Crystal & Case & Functional & Remark & Binding energy (positive if bound) relative to 3 separate atoms of interstitial H 5.1 Å into the GaN (Fermi level at the VBM of GaN) [eV] \\
\hline
Ga vacancy decorated with 3 H atoms near the Al₂O₃/GaN(0001) interface & Ga-face GaN(0001)/Al₂O₃, interface no. 1, 0.8 Å on the GaN side & HSE06 hybrid DFT & one site in one model; the defect moves or rebonds away from this site; includes a wider rearrangement of the stack; an unsure charge correction; its depth differs with its charge; not checked against measurements & 2.83 \\